formula & space group & theory & result & experimental value \\
\hline
Mg$_{7}$NiO$_{8}$ & No. 123 & r²SCAN+U & density ρ 3.99 g cm⁻³; energy above the convex hull of competing phases 1 meV per atom & - \\
Mg2BN2Br & P-6m2 & r²SCAN+rVV10 & density ρ 2.96 g cm⁻³; energy above the convex hull of competing phases 101 meV per atom; cohesive energy 4.70 eV atom⁻¹ & Mg2BN2Br (monoclinic): density = 3.004 g/cm³ (powder, X-ray density) \\
Mg$_{2}$Pt$_{13}$Ag$_{5}$ & No. 12 & r2SCAN & density ρ 16.57 g cm⁻³; energy above the convex hull of competing phases 48 meV per atom; cohesive energy 4.82 eV atom⁻¹; density of states at the Fermi level 0.69 per eV per atom & - \\
LiMo3O2N2 & P21/m & r2SCAN & density ρ 7.65 g cm⁻³; energy above the convex hull of competing phases 29 meV per atom; cohesive energy 5.51 eV atom⁻¹; density of states at the Fermi level 0.25 per eV per atom & - \\
W$_{7}$Sb$_{8}$S$_{14}$ & No. 143 & r²SCAN+D4 & density ρ 6.25 g cm⁻³; energy above the convex hull of competing phases 40 meV per atom & - \\
LaNb$_{3}$O$_{9}$ & No. 51 & PBEsol & density ρ 5.17 g cm⁻³; energy above the convex hull of competing phases 16 meV per atom & - \\
Al$_{2}$Ge$_{5}$O$_{13}$ & No. 2 & r²SCAN+rVV10 & density ρ 5.78 g cm⁻³; energy above the convex hull of competing phases 58 meV per atom; cohesive energy 5.45 eV atom⁻¹ & - \\
InCl & F-43m & r²SCAN+rVV10 & density ρ 2.91 g cm⁻³; energy above the convex hull of competing phases 265 meV per atom; cohesive energy 2.73 eV atom⁻¹ & InCl (P213): density = 4180 kg/m³ (298 K), cohesive energy = 2.95 eV per atom \\
PtAuHg$_{2}$ & No. 139 & r2SCAN & density ρ 17.86 g cm⁻³; energy above the convex hull of competing phases 163 meV per atom; cohesive energy 2.44 eV atom⁻¹; density of states at the Fermi level 0.30 per eV per atom & - \\
Bi$_{4}$Ga$_{5}$Rh$_{3}$O$_{18}$ & No. 3 & r2SCAN & density ρ 7.42 g cm⁻³; energy above the convex hull of competing phases 8 meV per atom; cohesive energy 4.56 eV atom⁻¹ & - \\
CsGdIr4Si4 & P4/mmm & r2SCAN & density ρ 9.49 g cm⁻³; cohesive energy 6.01 eV atom⁻¹; density of states at the Fermi level 0.301 per eV per atom & - \\
LiSn2Te3 & P4/mmm & r2SCAN & density ρ 5.87 g cm⁻³; energy above the convex hull of competing phases 51 meV per atom; cohesive energy 2.91 eV atom⁻¹; density of states at the Fermi level 0.52 per eV per atom & - \\
Cs$_{3}$AlO$_{3}$ & No. 12 & r2SCAN & density ρ 4.93 g cm⁻³; energy above the convex hull of competing phases 8 meV per atom; cohesive energy 4.11 eV atom⁻¹ & - \\
Re$_{5}$CN & No. 187 & r2SCAN & density ρ 19.04 g cm⁻³; energy above the convex hull of competing phases 11 meV per atom; cohesive energy 7.13 eV atom⁻¹; density of states at the Fermi level 0.30 per eV per atom & - \\
BaSrO$_{2}$ & No. 166 & r2SCAN & density ρ 5.57 g cm⁻³; energy above the convex hull of competing phases 23 meV per atom; cohesive energy 5.21 eV atom⁻¹ & - \\
KIr$_{2}$B$_{2}$ & No. 139 & r2SCAN & density ρ 8.12 g cm⁻³; energy above the convex hull of competing phases -64 meV per atom; cohesive energy 5.83 eV atom⁻¹; density of states at the Fermi level 0.24 per eV per atom & - \\